Calculated properties

Formula	Symmetry	Case	Functional	Remark	Result
Lu2AsTe	P63/mmc	(10-10) surface	r2SCAN+rVV10	-	γ_surf 1.1 J/m2
ScMoC2	Cm	no spin	r2SCAN	-	mean atomic volume 11 A^3/atom
HgGe22P6H6	R-3	-	HSE06	-	calculated minimum direct energy gap 2.11 eV
AgGaSi2P4	I-4	(102) surface	r2SCAN	may be polar	γ_surf 0.8 J/m2
InSnF6	R-3	-	r2SCAN	-	elastic shear modulus 16 GPa; Young's modulus 29 GPa
zinc blende Sn0.5Si0.5	-	temperature: 300	Boltzmann equation in r2SCAN	-	avg. lattice thermal conductivity (LTC) at 300 K with the r2SCAN meta-GGA 81.5 W m-1 K-1; lattice contribution to the thermal conductivity along the least conducting axis at 300 K, calculated by solving the BTE with the r²SCAN functional 81.52 W m-1 K-1; max/min LTC anisotropy at 300 K (DFT-r2SCAN + BTE) 1.00; r2SCAN BTE mode-averaged phonon linewidth normalized by frequency at 300 K 0.13 %; r2SCAN BTE coherent share of κ_lat at 300 K 0.31 %
PbHgS2	C2/m	-	PBEsol	-	density ρ 8.18 g cm⁻³; decomposition energy ΔEd (compound minus competing phases) 69 meV atom⁻¹; N(EF) 0.01 per eV per atom
Mo4Al3Ge5	P3212	-	Meep, on r2SCAN	-	WGP extinction ratio at 365 nm 54.1 dB
Mn2Fe2PS3	Amm2	-	r2SCAN	-	net magnetic moment μ 0.0 Bohr magnetons per atom
irarsite (IrAsS)	P2_13	-	HSE06	-	E_f -0.8 eV/atom
Mg3VO4	Cmmm	-	r2SCAN+U	-	bulk elastic modulus 172 GPa
ordered Sn0.25Ge0.25Si0.5	I2_12_12_1	-	Boltzmann equation in the hybrid HSE06	-	off-diagonal fraction κOD/κL at 300 K from phonon Boltzmann transport at the HSE06 level 0.15 %; highest-to-lowest directional ratio of lattice thermal conductivity κl at 300 K obtained by solving the BTE with HSE06 1.18; lattice contribution to the thermal conductivity at 300 K, minimized over direction (Boltzmann equation, HSE06 hybrid functional) 25.00 W m-1 K-1; average phonon linewidth-to-frequency ratio at 300 K from the Boltzmann transport equation with HSE06 0.40 %; average lattice thermal conductivity at 300 K (HSE06) 27.7 W m-1 K-1
SmHgW2O8	P-1	(01-2) surface	r2SCAN	-	γ_surf 0.5 J/m2
CaSnBi2	I-42d	-	r2SCAN+rVV10	-	calculated band gap 0.0 eV
CaLa3Rh4O14 (0001)	R-3m	-	r2SCAN	-	γ_surf 1.1 J/m2
HgGe6SiSbAs	Imm2	-	r2SCAN, with independent particles	-	film extinction coefficient at 365 nm 2.27; film n at 365 nm 3.87
Sc4ZrP5	Immm	-	r2SCAN	-	bulk elastic modulus 111 GPa
La2YAlTe6	Cmc2_1	temperature: 300	r2SCAN+rVV10	-	lattice contribution to the thermal conductivity at 300 K, maximized over direction (Boltzmann equation, r2SCAN functional) 1.44 W m-1 K-1; isotropic average of the lattice thermal conductivity tensor at 300 K without isotopic disorder (phonon Boltzmann equation, r2SCAN meta-GGA) 1.33 W m-1 K-1; proportion of heat-carrying phonon scattering due to four-phonon interactions in an r2SCAN BTE calculation at 300 K 9.2 %; phonon mean free path at which the normalized cumulative κL reaches 0.5 (BTE with r2SCAN, T = 300 K) 34.4 nm; BTE-calculated LTC along the a axis at 300 K using r2SCAN 1.44 W m-1 K-1; component of the lattice thermal conductivity tensor along b at 300 K (DFT-r2SCAN, BTE) 1.14 W m-1 K-1
calcium manganese oxide (CaMnO3)	Cmcm	(130) slab	r2SCAN+U	-	IP 4.4 eV
KScS2	R-3m	-	r2SCAN+rVV10	-	pressure dependence of the mean index of refraction d⟨n⟩/dP 9.89 10⁻³ per GPa; largest stress-optical coefficient 6.74 per TPa; maximum M2 (longitudinal acoustic mode) 3.57 10⁻¹⁵ s³/kg; max. Brillouin FOM (n⁷p²/ρv) 322 10⁻⁹ m² s/kg
tetraphosphorus triselenide (P4Se3)	R3m	-	rev-vdW-DF2	-	calculated band gap 1.2 eV
Ta3Ru (110)	P4/mmm	-	r2SCAN	-	work function 4.6 eV
Au2Zn3	I4/mmm	(112) surface	r2SCAN	-	work function 4.4 eV
Li4Bi3	Pmmm	-	r2SCAN, from the optical spectrum	-	intraband plasma frequency 6.23 eV